First-principles data

a Si dangling bond (backed by three O) near the interface of SiO2 on Si0.5Ge0.5(001) strained to Si, 3.6 Å into the amorphous SiO2 from interface 2, total charge 0, reaction: Si-H + NH3 → Si-NH2 + H2 by HISS + transition-state theory with a kT/h prefactor (remark: one path at one site in one model; an end point may not be fully relaxed; the reactants have a lower arrangement; not checked against measurements) -> decadic logarithm of the forward rate constant in 1/s, corrected for zero-point energy, at 125 °C -4.7, decadic logarithm of the forward rate constant in 1/s, corrected for zero-point energy, at 400 °C 2.7
Si(001) surface covered with SiO₂, Si dangling bond (backed by three Si, a centre of the Pb family) near the interface, 0.9 Å into the Si from interface 1, total charge 0, reaction: Si-F + H2O → Si-OH + HF by r²SCAN + transition-state theory with a kT/h prefactor (remark: one path at one site in one model; the reactants have a lower arrangement; not checked against measurements) -> decadic logarithm of the forward rate constant in 1/s, corrected for zero-point energy, at 125 °C 2.9, decadic logarithm of the forward rate constant in 1/s, corrected for zero-point energy, at 400 °C 7.2
near-interface O vacancy in SiO₂/4H-SiC(112̄0), 0.0 Å into the amorphous SiO2 from interface 1, total charge +1, reaction: Si-H-Si → Si-Si + H on a nearby anion by r²SCAN + transition-state theory with a kT/h prefactor (remark: one path at one site in one model; not checked against measurements) -> decadic logarithm of the forward rate constant in 1/s, corrected for zero-point energy, at 125 °C -8.1, decadic logarithm of the forward rate constant in 1/s, corrected for zero-point energy, at 400 °C 0.7, log10 kr (s⁻¹, ZPE-corrected, T = 125 °C) -6.5, log10 kr (s⁻¹, ZPE-corrected, T = 400 °C) 1.6
dangling bond on a Ge atom bound to three Si atoms in the vicinity of the unstrained Si₀.₇₅Ge₀.₂₅(001)–SiO₂ interface, 0.5 Å into the Si0.75Ge0.25 from interface 2, total charge 0, reaction: Ge• + HF → Ge-F + H by HISS + transition-state theory with a kT/h prefactor (remark: one path at one site in one model; the released atom ends up bonded, not free; not checked against measurements) -> decadic logarithm of the forward rate constant in 1/s, corrected for zero-point energy, at 125 °C -4.0, decadic logarithm of the forward rate constant in 1/s, corrected for zero-point energy, at 400 °C 3.2
O vacancy near an interface of the Al-doped HfO₂/SiO₂ bilayer on Si(001), 0.8 Å into the amorphous SiO2 from interface 2, the first interface of SiO2 with HfO2, total charge 0, reaction: Si-Si + H2O → Si-OH + H-Si by HSE06 + transition-state theory with a kT/h prefactor (remark: one path at one site in one model; an end point may not be fully relaxed; may include a change elsewhere in the stack; not checked against measurements) -> decadic logarithm of the forward rate constant in 1/s, corrected for zero-point energy, at 125 °C -5.5, decadic logarithm of the forward rate constant in 1/s, corrected for zero-point energy, at 400 °C 2.3, log10 kr (s⁻¹, ZPE-corrected, T = 125 °C) -22.3, log10 kr (s⁻¹, ZPE-corrected, T = 400 °C) -7.7